We ran vdW-DF2 on wolframite InNbO4 (remark: doubtful: it includes the strain energy of another functional's geometry) and found that its ΔEf is -2.5 eV atom⁻¹.
When Bi2Ga2S3Te3 (space group R3m) is calculated with r2SCAN+rVV10, the ΔEf is -0.3 eV atom⁻¹.
When MnFe5Pd2 (space group I4/mmm) is calculated with WC (remark: doubtful: it includes the strain energy of another functional's geometry), the ΔEf is 0.1 eV atom⁻¹.
When KRuO3 (space group Pm-3m) is calculated with DFT-r2SCAN, the ΔEf is -1.3 eV atom⁻¹.